Computed values

## amorphous phase of In-Ga-Zn-O with 1:3:6 cation stoichiometry, O atom (bonded to 1 Ga and 2 Zn; to 1 Ga and 3 Zn without the defect; 2.97 Å from the defect) at interstitial H (charge +1; as a hydroxyl; nearest metals Zn at 2.5 Å, Zn at 2.7 Å, In at 2.7 Å, Zn at 2.7 Å and Ga at 2.8 Å)
HSE06 on r2SCAN geometries results
remark: such values missed their lab check; a learned potential made the glass; includes a lasting rearrangement of the glass
¹⁷O quadrupolar coupling constant C_Q: 3.98 MHz

## amorphous phase of In-Ga-Zn-O with 1:1:2 cation stoichiometry, O atom (bonded to 2 In and 1 Ga; to 3 In and 1 Ga without the defect; 3.40 Å from the defect) at an O vacancy (charge 0; the missing O was bonded to 3 In and 1 Zn; nearest metals In at 1.8 Å, Zn at 1.8 Å, In at 2.2 Å, In at 2.9 Å and Zn at 3.7 Å)
HSE06 on r2SCAN geometries results
remark: such values missed their lab check; a learned potential made the glass
¹⁷O quadrupolar coupling constant C_Q: 2.33 MHz

## a-InGaZnO₄ at a low density of 4.75 g/cm³, O atom (bonded to 1 In and 2 Ga; 2.74 Å from the defect) at an O vacancy holding two H (charge 0; as two H on metals; the missing O was bonded to 1 Ga and 2 Zn; nearest metals Ga at 1.8 Å, Zn at 2.0 Å, Zn at 2.8 Å, In at 2.9 Å and Ga at 3.7 Å)
LAK on r2SCAN geometries results
remark: such values missed their lab check; a learned potential made the glass
¹⁷O quadrupolar coupling constant C_Q: 4.42 MHz

## amorphous phase of In-Ga-Zn-O with 2:2:1 cation stoichiometry, O atom (bonded to 1 In and 2 Ga at 1.85 to 2.10 Å), defect-free, quenched sample 3
r2SCAN with semicore states results
remark: such values missed their lab check; a learned potential made the glass
¹⁷O quadrupolar coupling constant C_Q: 5.42 MHz